First-principles data

compound & functional & remark & result \\
\hline
scission of surface-bound Ru(C2H5)(CO)2 into surface-bound Ru(C2H5)(CO) and CO on Ru(0001) & harmonic transition-state theory on optB88-vdW//rev-vdW-DF2 & the same calculation in rev-vdW-DF2 missed its lab check on barriers & log10 kf(200 °C) in s⁻¹ 10.3; log10 kf(300 °C) in s⁻¹ 10.7; log10 kf(400 °C) in s⁻¹ 11.0; log10 of the reverse rate constant in s⁻¹ at 300 °C, per site at unit coverages 10.0 \\
HN(CH3)2(ads) → N(CH3)2(ads) + H(ads) on the Mo(321) surface & harmonic transition-state theory on optB88-vdW//rev-vdW-DF2 & the same calculation in rev-vdW-DF2 missed its lab check on barriers & log10 kf(200 °C) in s⁻¹ 7.1; log10 kf(300 °C) in s⁻¹ 8.1; log10 kf(400 °C) in s⁻¹ 8.8; log10 of the reverse rate constant in s⁻¹ at 300 °C, per site at unit coverages -3.5; log10 of the probability of reaction per surface impingement from the gas at 300 °C 0.0 \\